Formula & Space group & Theory & Frequency of the highest optical mode at Γ calculated with the HSE06 hybrid functional, neglecting LO–TO splitting [cm-1] & HSE06 differential Raman cross section per unit volume of the most intense peak above 50 cm⁻¹ [10⁻⁹ per cm and steradian] & Area of the most intense Raman band as a percentage of the total spectral area (HSE06) [%] & HSE06-calculated total Raman efficiency S$_{tot}$ for shifts above 50 cm⁻¹ without LO lines [10⁻⁹ per cm and steradian] & Dominant Raman peak frequency from the HSE06 hybrid functional [cm-1] \\
\hline
SrPH & R3m & HSE06+D3 & 2231 & 2848.8 & 79 & 3604.3 & 2231 \\